Calculations on In2Ga4AlP7 in #160 with HSE06 hybrid DFT yield a volume of 22 Å³ per atom.

With PET-OMat-S (machine-learned potential), we obtain for ordered Ta0.25Nb0.75P in #11 (at p = 3 GPa) a volume of 16 Å³ per atom.

Calculations on TiTa in Pmmn with DFT (PBEsol) yield a volume of 17 Å³ per atom.

Calculations on Y2Ga4ScAlN8 in #38 with PET-OMAD-S (machine-learned potential) yield a volume of 13 Å³ per atom.

With optPBE-vdW, we obtain for NaAlTe2 in #122 a volume of 35 Å³ per atom.

With DFT (PBEsol), we obtain for Ir2AgCu4 in #160 a volume of 13 Å³ per atom.

With HSE06 hybrid DFT, we obtain for Be2ZnCd2SSe4 in #9 (58% unlike-species pairs, P1 ordering) a volume of 22 Å³ per atom.

Calculations on La2VAlO6 in #123 with r2SCAN meta-GGA yield a volume of 11 Å³ per atom.

With DFT (PBEsol), we obtain for PbCdSTe in #160 a volume of 26 Å³ per atom.

With DFT (PBEsol), we obtain for Nb5CN4 in #166 a volume of 11 Å³ per atom.

Calculations on Ba3IrO6 in C2/m with DFT (PBEsol) yield a volume of 16 Å³ per atom.

Calculations on MnTe5 in #65 with DFT (PBEsol) (remark: not the ground state) yield a volume of 29 Å³ per atom.

Calculations on AgCd2AlSe4 in #8 with DFT (PBEsol) yield a volume of 26 Å³ per atom.

With r2SCAN meta-GGA, we obtain for Mn6S4SeTe in #8 (+1% strain applied along the [001] axis) (remark: not the ground state) a volume of 25 Å³ per atom.

With mBEEF, we obtain for TaAlSi in #151 a volume of 15 Å³ per atom.

With DFT (PBEsol), we obtain for Cr7Sn in #200 a volume of 12 Å³ per atom.